{"formula": "monoclinic Pd₂Bi₅Ge₃Sb₅O₃₀", "sg": "C2", "xc": "r²SCAN+rVV10", "bulk modulus K [GPa]": 159}
{"formula": "Y2Si7O2", "sg": "R-3m", "xc": "GGA-PBEsol", "formation energy per atom [eV/atom]": -1.19}
{"formula": "TiTaNb2C2N2", "sg": "R-3m", "xc": "r²SCAN", "density [g/cm^3]": 9.08, "formation energy with respect to competing phases [meV per atom]": 65, "atomisation energy per atom [eV/atom]": 7.39, "Fermi-level density of states [per eV per atom]": 0.37}
{"formula": "LaY3O6", "sg": "Ia-3", "case": "temperature: 300", "xc": "Boltzmann equation in r²SCAN", "average lattice thermal conductivity at room temperature from the Boltzmann transport equation with r2SCAN [W/(m K)]": 6.96, "lattice thermal conductivity along the least conductive direction at room temperature (r2SCAN) [W/(m K)]": 7.00, "κL,max/κL,min at room temperature (r2SCAN, BTE)": 1.00, "average relative linewidth ⟨Γ/ω⟩ at room temperature from the r2SCAN phonon Boltzmann equation [%]": 1.70, "proportion of κL due to wave-like phonon tunnelling at room temperature (Boltzmann equation, r2SCAN) [%]": 9.00}